AuNCO (space group Cmcm) / GW (G0W0@HSE06) / theoretical band-gap energy: 2.6 eV
La<sub>3</sub>Sb<sub>2</sub>Se (space group P-3m1) / HSE06 (remark: doubtful: it includes the strain energy of another functional's geometry) / ΔE<sub>f</sub>: -1.8 eV atom⁻¹
AuCo<sub>3</sub>Ca<sub>2</sub> (space group R-3m) / HSE06 (remark: without LO-TO splitting) / highest optical phonon frequency at Γ: 240 cm-1
GaNbO4 (space group F-43m) / HSE06 / compression modulus: 97 GPa
TiTa2W3 (space group P2/m) / MACE-MPA-0 (machine-learned potential) (remark: without LO-TO splitting) / highest optical phonon frequency at Γ: 248 cm-1
ZnAu<sub>6</sub>Mo (space group P4/mmm) / HSE06 / compression modulus: 137 GPa
TiHf<sub>2</sub>S<sub>6</sub> (space group P-3m1), (0001)-plane biaxial strain: +1% / r2SCAN+D3(BJ) / volume: 22 Å³/atom
Mg<sub>3</sub>RbKGeP<sub>4</sub> (space group P2) / rSCAN (remark: doubtful: it includes the strain energy of another functional's geometry) / enthalpy of mixing ΔH<sub>mix</sub> from the C222 end members Rb<sub>2</sub>Mg<sub>3</sub>GeP<sub>4</sub> and K<sub>2</sub>Mg<sub>3</sub>GeP<sub>4</sub>: 0.465 meV per atom
LiSi<sub>2</sub>P<sub>3</sub> (space group Imm2), applied [001]–[100] shear of +2.25% / PBEsol / ΔE vs. the undeformed cell: 0.959 meV per atom / shear stress component: 0.788 GPa
FeVSb (space group P6<sub>3</sub>/mmc), under uniaxial strain of -3% in the [1-100] direction / PBEsol / mean transverse strain ε<sub>trans</sub>: 1.166 %
BiZnI (space group Cmcm) / r2SCAN+D3(BJ) / theoretical band-gap energy: 0.2 eV
PtSi2 (space group Pnnm) / PBEsol / volume: 16 Å³/atom
In2Ga2AsP2Sb (space group P2), -1% biaxial strain in the (100) plane / MACE-MPA-0 (machine-learned potential) / lowest zone-center optical phonon frequency (negative if imaginary): 54.21 cm-1
Al<sub>2</sub>V<sub>6</sub>Nb<sub>3</sub>Ta (space group R3m) / PBEsol / polycrystalline P-wave velocity: 6.087 km s⁻¹ / v<sub>t</sub> (polycrystal): 3.090 km s⁻¹ / Debye characteristic temperature from elastic data: 419.6 K
Al<sub>3</sub>CoTa<sub>2</sub> (space group R-3m), under 10 GPa / r2SCAN / lattice parameter a: 4.977 Å / unit-cell edge length c: 11.61 Å / D<sub>calc</sub>: 10.04 g/cc / average distance from each atom to its closest neighbor: 2.552 Å / shortest Ta nearest-neighbour distance: 2.834 Å / distance from Ta to its farthest first-shell neighbor: 3.047 Å
WMoY<sub>2</sub>O<sub>8</sub> (space group C2) / HSE06 / maximum spin magnetic moment on a single atom: 1.144 μ_B